Computed values

| Formula | Symmetry | Case | Functional | Remark | Theoretical VBM–CBM gap [eV] | lab value |
|---|---|---|---|---|---|---|
| Sr2TiRuO6 | Fm-3m, #225 | - | HSEsol | doubtful: the run may have ended in a false, metastable or unconverged electronic or spin state | 0.00 | - |
| CaPt2P4 | I4/mmm | - | HSE06 | - | 0.00 | - |
| GaGe2SbSe5 | P3m1, #156 | same cell size and shape as ScGe2SbSe5 | HSE06 | - | 0.00 | - |
| InGa6P7 | Imm2, #44 | - | HSE06 | - | 2.15 | - |
| InSbS4 | C2/m, #12 | - | r2SCAN | - | 0.78 | - |
| GaB2P3 | P3m1, #156 | P = 8 GPa | HSE06 | - | 0.49 | - |
| beta-V2O5 | - | - | HSE06+D3(BJ) | - | 3.02 | V2O5 (Pmmn): band gap = 2.17 eV |
| NaGaGe | P63/mmc, #194 | - | HSE06 | - | 0.68 | - |
| alpha-Ti | - | biaxially strained by +1% in the (10-10) plane | HSE03 | - | 0.00 | unstrained Ti (P63/mmc): band gap = 0 eV (a metal, no gap) |
| Cu2CrInO4 | C2/m, #12 | - | r2SCAN0 | not the ground state | 3.17 | - |
| AlBP2 | Pmn21 | - | MGGAC | - | 1.29 | - |
| ordered Si0.5Ge0.25Sn0.25 | Fmm2, #42 | P = 2 GPa | ωB97X | - | 4.36 | - |
| BaSr2CaSe4 | Cmmm | - | evGW@r2SCAN | - | 3.77 | - |
| B19 VPt | - | ε = +1.6% along [010], all other strain components zero | r2SCAN+SOC | - | 0.00 | - |
| AlZn3 | R-3m | -1.5% biaxial strain in the (0001) plane | PBEsol | - | 0.00 | - |
| BaAu2HfSe3S | P1, #1 | - | AM05 | - | 1.04 | - |
| ordered ZnTe0.5Se0.5 | Cm, #8 | ε_biax = +2.4% in the (001) plane, all other strains zero | HSE06 | - | 1.98 | unstrained ZnTe0.5Se0.5 (alloy, F-43m): band gap = 2.12 eV |
| CsScS2 | P63/mmc | at 3 GPa | DD-r2SCANH | - | 3.09 | - |
| ordered Hf0.5Zr0.5TaN2 | Pmm2, #25 | - | r2SCAN | - | 0.00 | - |
| SrNbOsGa | F-43m | - | HSE06 | - | 0.86 | - |
| NbSiSb | P4/nmm | - | r2SCAN+SOC | - | 0.00 | - |
| PdF3 | R-3c, #167 | - | HSE06 | - | 0.00 | - |
| ilmenite NiTiO3 | R-3 | +4.5% uniaxial strain along [1-100] | r2SCAN+rVV10 | not the ground state | 2.14 | - |
| TiNi3 | Fmmm, #69 | - | r2SCAN | - | 0.00 | - |